r²SCAN+rVV10 predicts that CsPbCl2F [Amm2, orthorhombic] has a ρ of 4.71 g/cm3, a signed distance to the hull of all other phases (positive above) of 72 meV/atom and an atomization energy per atom of 3.60 eV/atom.

r2SCAN gives SrZnPH [P3m1] a ρ of 4.41 g/cm3, a signed distance to the hull of all other phases (positive above) of -76 meV/atom and an atomization energy per atom of 3.09 eV/atom.